We ran DFT-r2SCAN on the O interstitial near the interfaces of a Hf0.5Zr0.5O2/SiO2/Si(001) gate stack (0.2 Å into the amorphous SiO2 from interface 3, the second interface of SiO2 with Hf0.5Zr0.5O2, bonded to 1 Hf + 2 Si at charge -2, Fermi level at the VBM of Si, against O2 molecules) (remark: one site in one model; not checked against measurements) and found that its formation energy, charge state -2 is -2.49 eV.
We ran r2SCAN+rVV10//rev-vdW-DF2 on SiCl adsorbed on the O-precovered (12.1 nm⁻²), Si-terminated (112) surface of tetragonal WSi2 (1.24 nm² of surface per periodic cell) (remark: the same calculation in rev-vdW-DF2 missed its lab check on clean surfaces; the surface itself rearranges; the layer rearranges into a higher form than its reference, and a lower one may exist; an adsorbed state may be short-lived; may include a further rebuilding of the surface) and found that its ΔEf (vs. SiH4(g), HCl(g), H2(g)) is -0.88 eV and its change in adsorption energy relative to the clean surface (positive = weaker binding) is 0.28 eV.
We ran RPBE//rev-vdW-DF2 on adsorbed N atom on N(CH3)2-precovered Mo(110), N(CH3)2 precoverage 4.5 × 10¹⁴ cm⁻² (1.12 nm² of surface per periodic cell) (remark: the same calculation in rev-vdW-DF2 missed its lab check on clean surfaces) and found that its formation energy ΔEf with respect to gaseous NH3 and H2 is -0.45 eV and its change in adsorption energy relative to the clean surface (positive = weaker binding) is 0.14 eV.
We ran RPBE//rev-vdW-DF2 on HfHCpCl adsorbed on Hf/N-terminated HfN(100) (remark: the same calculation in rev-vdW-DF2 missed its lab check) and found that its formation energy (reference phases: Hf(s), CH4(g), HCl(g), H2(g)) is 2.97 eV.
When [CH3][N]1[Si]2[N]([CH3])[C]12[CH3] adsorbed on Ni/Si-terminated NiSi(010) (axes b < a < c) is calculated with rev-vdW-DF2 (remark: this method missed its lab check), the E_f (vs. CH4(g), NH3(g), SiH4(g), H2(g)) is 2.56 eV.
We ran r2SCAN+rVV10//rev-vdW-DF2 on AlHCp adsorbed on Al/Ru-terminated RuAl(110) (remark: the same calculation in rev-vdW-DF2 missed its lab check; an adsorbate's ring lies on the surface, and has nearly left its metal; some starts fell apart, so it may be short-lived; the slab's lower magnetic state isn't used) and found that its ΔEf (vs. Al(s), CH4(g), H2(g)) is 3.52 eV.
We ran DFT-r2SCAN on H interstitial near the interface between Al2O3 and In-terminated InAs(001) (7.1 Å into the InAs from interface 1, the upper cation-terminated (001) face of InAs against Al2O3, bonded to 1 As at charge +1, bonded to 1 In at charge -1, Fermi level at the VBM of InAs, against H2 molecules) (remark: one site in one model; not checked against measurements) and found that its formation energy, charge state +1 is 0.65 eV and its formation energy, charge state 0 is 1.74 eV.
When interstitial chlorine in amorphous indium gallium oxide (In:Ga = 1:2) (average over sites, Fermi energy at the conduction band bottom, with respect to ½Cl2) is calculated with DFT-HSE06 (remark: a learned potential made the glass; not checked against measurements), the formation energy of the defect in the -1 charge state is -0.56 eV.
We ran r2SCAN+rVV10//rev-vdW-DF2 on adsorbed N atom on CH3-precovered Ru(0001), CH3 precoverage 5.9 × 10¹⁴ cm⁻² (1.02 nm² of surface per periodic cell) (remark: the same calculation in rev-vdW-DF2 missed its lab check on clean surfaces) and found that its formation energy ΔEf with respect to gaseous NH3 and H2 is -0.08 eV and its change in adsorption energy relative to the clean surface (positive = weaker binding) is 0.30 eV.
We ran r2SCAN+rVV10//rev-vdW-DF2 on NH2NH on CH2CHCH2/Ir(211) at a precoverage of 1.8 CH2CHCH2/nm² (1.09 nm² of surface per periodic cell) (remark: the same calculation in rev-vdW-DF2 missed its lab check on clean surfaces) and found that its formation energy ΔEf with respect to gaseous NH3 and H2 is 0.35 eV and its change in adsorption energy relative to the clean surface (positive = weaker binding) is 0.35 eV.
We ran optB88-vdW//rev-vdW-DF2 on Rh(cyclo[CCH2CH2CHCHCH2CH2CH])Cp adsorbed on Rh(100) (remark: the same calculation in rev-vdW-DF2 missed its lab check; an adsorbate's ring lies on the surface, and has nearly left its metal) and found that its ΔEf (vs. Rh(s), CH4(g), H2(g)) is 10.52 eV.
We ran HISS on interstitial N near the interface of amorphous HfO2 on amorphous InGaZn4O7 (0.6 Å into the amorphous HfO2 from interface 2, bonded to 3 O at charge +5, bonded to 1 Hf + 1 In + 1 O + 1 Zn at charge -1, Fermi level at the VBM of amorphous InGaZn4O7, against N2 molecules) (remark: one site in one model; includes a wider rearrangement of the stack; the defect moves or rebonds away from this site; not converged with the cell's size; not checked against measurements) and found that its formation energy, charge state -1 is 6.90 eV.
When an O vacancy near the interface of amorphous Al2O3 on ZnO(11-20) (3.5 Å into the amorphous Al2O3 from interface 2, at a site bonded to 3 Al, Fermi level at the VBM of ZnO, against O2 molecules) is calculated with DFT-HSE06 (remark: one site in one model; not converged with the cell's size; not checked against measurements), the formation energy, charge state +1 is 3.20 eV.
We ran rev-vdW-DF2 on Zr(MeCp)2(CH3) adsorbed on Si-terminated ZrSi2(021) (axes c < a < b) (remark: this method missed its lab check) and found that its ΔEf (vs. Zr(s), CH4(g), H2(g)) is 9.67 eV.
We ran DFT-r2SCAN on Hf on Si's site near the interface of orthorhombic Hf0.5Zr0.5O2(100) on amorphous SiO2 (2.1 Å into the amorphous SiO2 from interface 2, at a site bonded to 4 O, Fermi level at the VBM of orthorhombic Hf0.5Zr0.5O2, against hcp Hf and Si) (remark: one site in one model; includes a wider rearrangement of the stack; not converged with the cell's size; its depth differs with its charge; not checked against measurements) and found that its formation energy, charge state +3 is -3.33 eV.
We ran r2SCAN+rVV10//rev-vdW-DF2 on atomic H on Al–Ir-terminated IrAl(110) in the presence of 2.9 adsorbed N(CH3)2 per nm² (1.02 nm² of surface per periodic cell) (remark: the same calculation in rev-vdW-DF2 missed its lab check on clean surfaces) and found that its E_f [reference species: H2(g)] is -0.88 eV and its change in adsorption energy relative to the clean surface (positive = weaker binding) is -0.14 eV.
When CH3CHCH2NCH3 adsorbed on Al/Cu-terminated θ-CuAl2 (101) slab is calculated with r2SCAN+rVV10//rev-vdW-DF2 (remark: the same calculation in rev-vdW-DF2 missed its lab check; the surface itself rearranges), the ΔEf (vs. CH4(g), NH3(g), H2(g)) is 3.00 eV.
When N vacancy close to the GaN(1-100)/Si3N4 interface (a-Si3N4, distance to interface 2: 3.5 Å, site coordination: 3 Si, EF = E_VBM(GaN), reference: N2 molecule) is calculated with DFT-r2SCAN (remark: one site in one model; not checked against measurements), the formation energy, charge state +1 is 1.96 eV and the formation energy, charge state 0 is 4.87 eV.
We ran r2SCAN+rVV10//rev-vdW-DF2 on SiCl2F on Si/Ti-terminated Ti5Si3(0001) (remark: the same calculation in rev-vdW-DF2 missed its lab check; run without spin, with rev-vdW-DF2's change with spin added; the program warned about an electronic state) and found that its E_f (vs. HF(g), SiH4(g), HCl(g), H2(g)) is -5.43 eV.
We ran HISS on a near-interface oxygen interstitial in SiO2/4H-SiC(11-20) (1.7 Å into the 4H-SiC from interface 2, bonded to 3 Si at charge +2, bonded to 1 C + 1 Si at charge -2, Fermi level at the VBM of 4H-SiC, against O2 molecules) (remark: one site in one model; includes a wider rearrangement of the stack; the defect moves or rebonds away from this site; not checked against measurements) and found that its formation energy, charge state +1 is -2.23 eV.
When SiClF on Si-terminated HfSi(210) (b < c < a setting) is calculated with optB88-vdW//rev-vdW-DF2 (remark: the same calculation in rev-vdW-DF2 missed its lab check), the E_f (vs. HF(g), SiH4(g), HCl(g), H2(g)) is -2.97 eV.
We ran rev-vdW-DF2 on Co(CH2CHCH2) on Co/Si-terminated CoSi2(110) (remark: this method missed its lab check) and found that its ΔEf (vs. Co(s), CH4(g), H2(g)) is 1.39 eV.
When Zr(C2H4)Br3 adsorbed on Al-terminated D023-ZrAl3(110) is calculated with r2SCAN+rVV10//rev-vdW-DF2 (remark: the same calculation in rev-vdW-DF2 missed its lab check), the formation energy (reference phases: Zr(s), HBr(g), CH4(g), H2(g)) is -5.29 eV.
When one N atom replacing one O atom in amorphous Ga-Zn oxide (Ga:Zn atomic ratio 1:1) (relative to half a molecule each of N2 and O2, electron chemical potential at the CBM, O site with original nearest neighbours Ga at 1.85, 1.89 Å and Zn at 2.12, 2.25 Å) is calculated with DFT-r2SCAN (remark: a learned potential made the glass; not checked against measurements, and a related check on crystals missed; a single hole may be bound too weakly; one site in one model), the formation energy of the defect in the 0 charge state is 4.51 eV.